First-principles data

CsRbF4 (space group C2/m) | r2SCAN | density 4.233 g/cm³ | mean distance to the nearest neighbour 2.246 Å
MoZnF6 (space group P4/mmm, no. 123), P4/mmm configuration, 67% heteroatomic pairs | r2SCAN | density 3.586 g/cm³ | mean distance to the nearest neighbour 1.953 Å
In2Zr5N3 (space group R-3m, no. 166) | r2SCAN | density 7.390 g/cm³ | mean distance to the nearest neighbour 2.450 Å | lattice constant a 3.269 Å | lattice constant c 53.02 Å | mean distance from the Zr site to its first shell of neighbours 2.286 Å
TaPd3TeSe7 (space group Pm, no. 6) | rVV10 | density 7.146 g/cm³ | mean distance to the nearest neighbour 2.568 Å | lattice constant a 5.627 Å | lattice constant b 3.735 Å | lattice constant c 13.07 Å | β of the conventional cell 93.02 °
NbWZrC3 (space group P3m1, no. 156) | r2SCAN | density 9.763 g/cm³ | mean distance to the nearest neighbour 2.235 Å | lattice constant a 3.191 Å | lattice constant c 7.794 Å | mean distance from the Zr site to its 6 nearest neighbours 2.315 Å
In4BaAs2 (space group R-3m) | r2SCAN | density 6.336 g/cm³ | mean distance to the nearest neighbour 2.935 Å | lattice constant a 5.260 Å | lattice constant c 24.49 Å | mean distance from the In site to its first shell of neighbours 3.198 Å
CoPd6Fe (space group P4/mmm, no. 123) | PBEsol | density 11.30 g/cm³ | mean distance to the nearest neighbour 2.693 Å | lattice constant a 3.810 Å | lattice constant c 7.630 Å | mean distance from the Co site to its 12 nearest neighbours 2.693 Å
Mo2VSiN2 (space group P4mm, no. 99) | r2SCAN | density 7.325 g/cm³ | mean distance to the nearest neighbour 2.167 Å | lattice constant a 2.881 Å | lattice constant c 8.165 Å | mean distance from the V site to its first shell of neighbours 2.033 Å
Rh3W (space group I4/mmm, no. 139) | r2SCAN | density 14.51 g/cm³ | mean distance to the nearest neighbour 2.671 Å | lattice constant a 3.834 Å | lattice constant c 15.34 Å | shortest distance from W to another atom 2.670 Å
LiSeO4 (space group P-1, no. 2) | PBEsol | density 3.317 g/cm³ | mean distance to the nearest neighbour 1.668 Å | lattice constant a 5.104 Å | lattice constant b 5.649 Å | lattice constant c 5.789 Å | mean distance from the Li site to its 6 nearest neighbours 2.261 Å
Ta3Nb3W4Mo4 (space group Amm2), Amm2 order with 67% unlike pairs | r2SCAN | density 13.86 g/cm³ | mean distance to the nearest neighbour 2.727 Å | lattice constant a 3.202 Å | lattice constant b 4.589 Å | lattice constant c 31.65 Å
Sn2CdNa6 (space group C2/m, no. 12) | r2SCAN | density 3.117 g/cm³ | mean distance to the nearest neighbour 3.041 Å | lattice constant a 10.25 Å | lattice constant b 5.458 Å | lattice constant c 9.350 Å | β of the conventional cell 96.63 °
BeZn3N2O (space group P4/mmm, no. 123) | r2SCAN | density 5.843 g/cm³ | mean distance to the nearest neighbour 1.838 Å | lattice constant a 3.074 Å | lattice constant c 7.494 Å | mean distance from the Zn site to its first shell of neighbours 2.164 Å
GaWNbC (space group Pm, no. 6) | r2SCAN | density 10.84 g/cm³ | mean distance to the nearest neighbour 2.289 Å | lattice constant a 5.329 Å | lattice constant b 3.083 Å | lattice constant c 6.916 Å | β of the conventional cell 104.8 °
Ni2C (space group P42/mnm, no. 136) | r2SCAN | density 7.537 g/cm³ | mean distance to the nearest neighbour 1.899 Å | lattice constant a 4.436 Å | lattice constant c 2.898 Å | mean distance from the C site to its 6 nearest neighbours 1.902 Å
Nb2SSeTe2 (space group P3m1, no. 156), P3m1 configuration, 20% heteroatomic pairs | r2SCAN+rVV10 | density 6.314 g/cm³ | mean distance to the nearest neighbour 2.624 Å | lattice constant a 3.551 Å | lattice constant c 53.18 Å
C10H8As3O6Ta (space group C2) | r2SCAN+D3(BJ) | density 2.792 g/cm³ | mean distance to the nearest neighbour 1.298 Å | lattice constant a 10.05 Å | lattice constant b 14.65 Å | lattice constant c 6.529 Å | β of the conventional cell 128.8 °
AlRuNb (space group Amm2, no. 38) | r2SCAN | density 7.895 g/cm³ | mean distance to the nearest neighbour 2.612 Å | lattice constant a 8.081 Å | lattice constant b 5.230 Å | lattice constant c 8.795 Å | mean distance from the Nb site to its first shell of neighbours 3.002 Å
baddeleyite TiO2 | r2SCAN | density 4.556 g/cm³ | mean distance to the nearest neighbour 1.919 Å | lattice constant a 4.810 Å | lattice constant b 4.877 Å | lattice constant c 5.037 Å | β of the conventional cell 99.85 ° [experiment: density = 4.72 g/cm³ (akaogiite)]
Y4Pt4GaSn (space group P4/mbm) | r2SCAN | density 10.20 g/cm³ | mean distance to the nearest neighbour 2.846 Å | lattice constant a 7.681 Å | lattice constant c 7.310 Å
AlGeNO2 (space group Imma, no. 74) | r2SCAN | density 5.203 g/cm³ | mean distance to the nearest neighbour 1.881 Å | lattice constant a 5.271 Å | lattice constant b 7.278 Å | lattice constant c 4.846 Å | mean distance from the Al site to its 5 nearest neighbours 1.983 Å
CdLiKS2 (space group C2/m, no. 12) | HSE06 | density 2.961 g/cm³ | mean distance to the nearest neighbour 2.611 Å | lattice constant a 13.34 Å | lattice constant b 4.204 Å | lattice constant c 9.012 Å | β of the conventional cell 99.03 °
Cd10Au3AgMg2 (space group Cm, no. 8) | r2SCAN | density 9.580 g/cm³ | mean distance to the nearest neighbour 2.822 Å | lattice constant a 11.16 Å | lattice constant b 9.441 Å | lattice constant c 6.414 Å | β of the conventional cell 106.2 °
Al6Ni5 (space group Immm, no. 71) | r2SCAN | density 5.494 g/cm³ | mean distance to the nearest neighbour 2.453 Å | lattice constant a 4.000 Å | lattice constant b 5.768 Å | lattice constant c 11.93 Å | mean distance from the Ni site to its first shell of neighbours 2.605 Å
HgSn2PbSe4 (space group Imma, no. 74), Imma configuration, 62% heteroatomic pairs | r2SCAN | density 7.408 g/cm³ | mean distance to the nearest neighbour 2.985 Å | lattice constant a 8.485 Å | lattice constant b 12.05 Å | lattice constant c 8.430 Å
Ta2Re2S3Te5 (space group P3m1) | rVV10 | density 8.444 g/cm³ | mean distance to the nearest neighbour 2.657 Å | lattice constant a 3.552 Å | lattice constant c 26.43 Å | mean distance from the Ta site to its 6 nearest neighbours 2.739 Å
MoZr4N3 (space group P63/mmc, no. 194) | r2SCAN | density 7.444 g/cm³ | mean distance to the nearest neighbour 2.361 Å | lattice constant a 3.236 Å | lattice constant c 24.74 Å | mean distance from the Zr site to its first shell of neighbours 2.300 Å
Bi4RuBr2 (space group I4/m, no. 87), (110)-plane biaxial strain: +2% | r2SCAN+D3(BJ) (remark: doubtful: the cells may differ in a second way, such as a distortion that only some of them made, so their differences needn't come from the stated change) | density 8.139 g/cm³ | strain normal to the (110) plane -1.848 %
WF4 (space group I4/mmm, no. 139) | r2SCAN+rVV10 | density 7.042 g/cm³ | mean distance to the nearest neighbour 1.925 Å | lattice constant a 3.998 Å | lattice constant c 7.666 Å | mean distance from the W site to its 6 nearest neighbours 1.958 Å
Pt2NiCuAl6 (space group Amm2) | r2SCAN | density 8.058 g/cm³ | mean distance to the nearest neighbour 2.559 Å | lattice constant a 4.486 Å | lattice constant b 4.496 Å | lattice constant c 13.78 Å | mean distance from the Pt site to its 14 nearest neighbours 2.813 Å
CdZr4 (space group C2/m, no. 12) | r2SCAN | density 6.957 g/cm³ | mean distance to the nearest neighbour 3.079 Å | lattice constant a 10.97 Å | lattice constant b 3.276 Å | lattice constant c 7.789 Å | β of the conventional cell 125.5 °
AuMgRbTe2 (space group I-4m2, no. 119) | PBEsol | density 6.215 g/cm³ | mean distance to the nearest neighbour 3.016 Å | lattice constant a 4.424 Å | lattice constant c 15.35 Å | mean distance from the Au site to its 8 nearest neighbours 2.980 Å